At the r²SCAN+U level, a Vac_O⁰ center in rhombohedral La2CuFeO6 (R-3, #148) shows a change in net magnetic moment per vacancy of 2 Bohr magnetons.